HfOs2 Laves phase
functional: DFT (r2SCAN)
imaginary part of the dielectric constant due to interband transitions at 3 eV: 18
imaginary part of the dielectric constant due to interband transitions at 5 eV: 12

MoFe2Pt5 (Pbam, orthorhombic)
functional: DFT (r2SCAN)
principal component of the electric field gradient at the molybdenum site: 2.82 ×10²¹ V/m²
η of the EFG at Mo: 0.81
magnitude of the Mo quadrupole coupling constant: 1.50 MHz
highest ν_NQR(Mo): 0.410 MHz
principal component of the electric field gradient at the iron site: 2.84 ×10²¹ V/m²
η of the EFG at Fe: 0.03

Nb3V4W2 (P-3m1)
functional: DFT (r2SCAN)
formation energy per atom: 0.01 eV/atom

MgAgGa (P-62m)
functional: DFT (r2SCAN)
resistivity–mean free path product along the worst axis: 17.4 ×10⁻¹⁶ Ω m²

NH4SnBr3 (P21)
functional: r2SCAN+rVV10
computed energy gap: 2.42 eV

Zr3Br4Cl2 (P3m1)
functional: r2SCAN+rVV10
atomic volume: 24.3 Å3/atom

Zr4IrCu (P4/mmm), 193Ir Mössbauer spectrum
functional: DFT (r2SCAN)
Ir isomer shift δ (vs. Ir metal): 1.58 mm/s

AuSn4Sb5 (I4/mmm, tetragonal)
functional: r2SCAN+rVV10
incompressibility: 65 GPa

Cs3(O2)2 (Fdd2, orthorhombic)
functional: r2SCAN+rVV10
Cs 5p orbital occupancy per atom: 5.9
barycentre of the filled part of the Cs 5p band referenced to the valence band edge Ev: -8.49 eV
O 2p orbital occupancy per atom: 4.5
barycentre of the filled part of the O 2p band referenced to the valence band edge Ev: -3.39 eV

K2TlNiF6 (R-3)
functional: r2SCAN+U
atomic volume: 15.9 Å3/atom

ZrNbIn2 (P4/mmm, tetragonal)
functional: DFT (r2SCAN)
average volume of zirconium atoms by Bader partitioning: 16.4 Å3
average volume of niobium atoms by Bader partitioning: 20.1 Å3
average volume of indium atoms by Bader partitioning: 22.9 Å3

Ta2Mn3Ru (P63/mmc)
functional: DFT (r2SCAN)
remark: metallic, and in good metals electrons carry most of the heat
B/G ratio: 1.60
vl: 5.18 km s⁻¹
shear-wave speed cs: 3.02 km s⁻¹
Debye-averaged speed of sound: 3.35 km s⁻¹
θD: 411 K
glass limit of κ_lat: 1.1 W m⁻¹ K⁻¹

Mn5Fe5Si6 (Amm2, orthorhombic)
functional: DFT (r2SCAN)
formation energy per atom: -0.26 eV/atom

GST124 (GeSb2Te4) (R3m, rhombohedral)
functional: r2SCAN+rVV10
elastic constant C11: 73.3 GPa
elastic constant C12: 22.9 GPa
elastic constant C13: 16.7 GPa
elastic constant C33: 41.0 GPa
elastic constant C44: 13.5 GPa
elastic constant C14: -3.2 GPa

La2Cl5 (P21/m, monoclinic)
functional: r2SCAN+rVV10
B/G ratio: 2.04
vl: 3.81 km s⁻¹
shear-wave speed cs: 2.08 km s⁻¹
Debye-averaged speed of sound: 2.32 km s⁻¹
θD: 228 K
glass limit of κ_lat: 0.48 W m⁻¹ K⁻¹

La2RuB10 (Pbam, orthorhombic)
functional: DFT (r2SCAN)
principal component of the electric field gradient at the lanthanum site: 7.58 ×10²¹ V/m²
η of the EFG at La: 0.21
magnitude of the La quadrupole coupling constant: 37.8 MHz
highest ν_NQR(La): 8.05 MHz
principal component of the electric field gradient at the ruthenium site: -4.37 ×10²¹ V/m²
η of the EFG at Ru: 0.32